Calculated properties

AlOCl on InSe by r²SCAN+rVV10 with HSE06 band edges → conduction-band offset (top layer minus the bottom layer) 2.68 eV
Ru(0001) on ZrO2(−111) (baddeleyite structure) by r²SCAN+rVV10 with HSE06 band edges → n-type SBH 1.75 eV
film of P6/mmm CoSn(10-10) on I-42d AgGaSe2(110) by r²SCAN+rVV10 (remark: this method failed a lab check: work of separation) → work of separation W_sep 1.62 J m⁻²
Fm-3m LaBi(100) on Fm-3m Cs2ZrCl6(100) by r²SCAN+rVV10 with HSE06 band edges (remark: this method failed a lab check: a barrier's change between two metals on one substrate) → n-type SBH 1.06 eV, p-type SBH 3.86 eV
Cmc21 K2S3(100)/Fd-3m Si(100) junction by r²SCAN+rVV10 with HSE06 band edges → valence-band offset (film minus the substrate) -0.823 eV, conduction-band offset (film minus the substrate) 0.428 eV
P63/mmc LiNbO2(0001) on I41/amd TiO2(101) by r²SCAN+rVV10 with HSE06 band edges → valence-band offset (film minus the substrate) 3.26 eV, conduction-band offset (film minus the substrate) 2.02 eV
film of F-43m ZnS(110) on P21/m ZrSe3(001), fit 2 by r²SCAN+rVV10 → work of separation W_sep 0.226 J m⁻², closest atomic contact across the interface 3.38 angstrom, interface dipole (ID) 0.118 eV
R-3m TlBiS2(10-14)/Pm-3m BaSnO3(110) junction by r²SCAN+rVV10 with HSE06 band edges → valence-band offset (film minus the substrate) 2.91 eV, conduction-band offset (film minus the substrate) 0.722 eV
film of Fm-3m DyH2(111) on P42/nmc HfO2(101) by r²SCAN+rVV10 (remark: this method failed a lab check: work of separation) → work of separation W_sep 2.13 J m⁻²
F-43m BeTe(110)/Pm-3m SrTiO3(100) junction, fit 4 by r²SCAN+rVV10 with HSE06 band edges → valence-band offset (film minus the substrate) 2.82 eV, conduction-band offset (film minus the substrate) 1.87 eV
film of P-4m2 Ga2AsP(001) [zincblende (100)] on P63/mmc WSe2(0001) by r²SCAN+rVV10 → work of separation W_sep 0.318 J m⁻², closest atomic contact across the interface 3.06 angstrom, interface dipole (ID) 0.276 eV
film of I-42m Cu2WS4(001) on Fm-3m NaCl(100) by r²SCAN+rVV10 → work of separation W_sep 0.259 J m⁻², closest atomic contact across the interface 2.99 angstrom, interface dipole (ID) -0.0474 eV
Ir(001)/LaPO4(010) (monazite structure) interface by r²SCAN+rVV10 → metal–substrate distance 2.04 angstrom
Sm on InAlP2(110) by r2SCAN meta-GGA → interface energy -2.54 J m⁻²
film of Pm-3m LaCd(110) on P63/mmc InSe(0001), fit 2 by r²SCAN+rVV10 (remark: this method failed a lab check: work of separation) → work of separation W_sep 1.29 J m⁻²
film of Fm-3m NbN(100) on I-42m Ag2BaGeS4(001) by r²SCAN+rVV10 → closest atomic contact across the interface 2.51 angstrom, interface dipole (ID) -0.554 eV
P-6m2 WN(10-10) on Pm-3m K3OI(100) by r²SCAN+rVV10 with HSE06 band edges (remark: this method failed a lab check: a barrier's change between two metals on one substrate) → n-type SBH 1.70 eV, p-type SBH 0.654 eV
Pnma MoO3(100) on I-42m Cu2WS4(001) by r²SCAN+rVV10 → work of separation W_sep 0.314 J m⁻², closest atomic contact across the interface 3.25 angstrom, interface dipole (ID) 1.01 eV
film of P63/mmc Mg(0001) on R32 Ni3Se2(10-11) by r²SCAN+rVV10 → work of separation W_sep 1.32 J m⁻², closest atomic contact across the interface 2.53 angstrom, contact potential Vc -0.783 eV
P63/mmc NbSe2(0001) on Pnnm CrB4(001) by r²SCAN+rVV10 → work of separation W_sep 1.42 J m⁻², closest atomic contact across the interface 2.10 angstrom, contact potential Vc 1.08 eV
P63/mmc CuS(0001) on P31c Si3N4(10-10) by r²SCAN+rVV10 (remark: this method failed a lab check: work of separation) → work of separation W_sep 1.29 J m⁻²
F-43m TbNiSb(100) with an I4/mmm Mn2Au(001) overlayer by r²SCAN+rVV10 with HSE06 band edges (remark: this method failed a lab check: a barrier's change between two metals on one substrate; 4f levels left out) → n-type SBH 0.235 eV, p-type SBH 0.212 eV
Os3Mg electrode on amorphous ZrO2 by r2SCAN meta-GGA (remark: a learned potential made the glass; this method failed a lab check: effective work function on HfO₂) → effective work function of the metal on the dielectric 3.77 eV
Cmc21 BaZnF4(010) with a Fm-3m Ag(100) overlayer, fit 2 by r²SCAN+rVV10 with HSE06 band edges (remark: this method failed a lab check: a barrier's change between two metals on one substrate) → n-type SBH 1.64 eV, p-type SBH 5.52 eV
Hf2S (space group P63/mmc, #194) by r2SCAN meta-GGA → work of adhesion Wad on Mg(0001) (r2SCAN) 1.35 J m⁻²
Zn on CdSe(10-10) by r²SCAN with HSE06 band edges (remark: this method failed a lab check: a barrier's change between two contacts on one III–V crystal; this method failed a lab check: a barrier's change between two nitrides or other such compounds on Si or Ge) → n-type SBH -0.118 eV, p-type SBH 1.53 eV
film of P-6m2 WN(0001) on Fm-3m CoSi2(111), fit 2 by r²SCAN+rVV10 → work of separation W_sep 4.88 J m⁻², closest atomic contact across the interface 2.38 angstrom, contact potential Vc 0.0293 eV
junction between Ga0.3125Al0.6875As and Ge on a (110) AlAs0.75P0.25 substrate by HSE06 + SOC (remark: this method failed a lab check: barrier for electrons) → conduction-band offset (second layer minus the first layer) -0.158 eV
film of P-3m1 Sb2Te(0001) on P6/mmm TaB2(0001), fit 3 by r²SCAN+rVV10 → work of separation W_sep 2.15 J m⁻², closest atomic contact across the interface 2.67 angstrom, contact potential Vc -0.858 eV
P42/nmc ZrO2(001)/F-43m InP(100) junction, fit 2 by r²SCAN+rVV10 with HSE06 band edges → valence-band offset (film minus the substrate) -3.21 eV, conduction-band offset (film minus the substrate) 1.10 eV
I-42d AgInTe2(001)/F-43m CdTe(100) junction, fit 2 by r²SCAN+rVV10 with HSE06 band edges → valence-band offset (film minus the substrate) 0.353 eV, conduction-band offset (film minus the substrate) -0.141 eV
R-3c AlF3(01-12) with a Fm-3m Cu(110) overlayer by r²SCAN+rVV10 with HSE06 band edges (remark: this method failed a lab check: a barrier's change between two metals on one substrate) → n-type SBH 2.01 eV, p-type SBH 8.74 eV